crystal; space group; case; functional; fractional contribution of one of the defect's two carbon atoms to the kinetic energy of the mode; mode kinetic energy fraction on the second of the defect's two C atoms
polar orthorhombic HfO2; Pca21, orthorhombic; defect pair of carbon substituting for oxygen and carbon substituting for oxygen, charge -2, at a 3-fold site of O and a 4-fold site of O, C1 symmetry, local vibrational mode: the highest of 2, mainly a stretch of C-C; r2SCAN meta-GGA; 0.55; 0.44